- Ti3Mn2Ge3 [P63/mcm]: DFT (r2SCAN) Ti 3d projected DOS at the Fermi level (states/eV per Ti atom) 0.56, Mn 3d projected DOS at the Fermi level (states/eV per Mn atom) 0.42, Ge 4s projected DOS at the Fermi level (states/eV per Ge atom) 0.006, Ge 4p projected DOS at the Fermi level (states/eV per Ge atom) 0.084
- LuSeI [Pmmn]: r2SCAN+rVV10 Lu-site Vzz 1.77 ×10²¹ V/m², electric field gradient asymmetry η at the lutetium nucleus 0.59, magnitude of e²qQ/h at the Lu site 149 MHz, highest Lu NQR frequency 30.8 MHz, Se-site Vzz 2.07 ×10²¹ V/m², electric field gradient asymmetry η at the selenium nucleus 0.40
- Hg3BaSb [I4mm]: r2SCAN+rVV10 Fermi-level density of states g(EF) in the presence of SOC 0.19 per eV per atom
- U2CeRb3S6 [C2/m]: r2SCAN+rVV10 electron effective mass along [010] 0.30 m0, me* along a 0.31 m0, effective electron mass along c* 0.74 m0
- Sn2BaIF5 [Pmma]: DFT (r2SCAN) I-site Vzz 4.43 ×10²¹ V/m², electric field gradient asymmetry η at the iodine nucleus 0.90, magnitude of e²qQ/h at the I site 73.7 MHz, highest I NQR frequency 19.8 MHz
- Ga6Au3La2 [P-62m]: DFT (r2SCAN) D(EF) 0.49 per eV per atom
- EuNaO2 [C2/c], 151Eu Mössbauer spectroscopy: DFT (r2SCAN) average isomer shift relative to EuF3 1.8 mm/s
- Ba2AgAl3Ge4 [P-4m2]: DFT (r2SCAN) R at λ = 450 nm 53 %, R at λ = 550 nm 52 %, R at λ = 633 nm 52 %, R at λ = 650 nm 52 %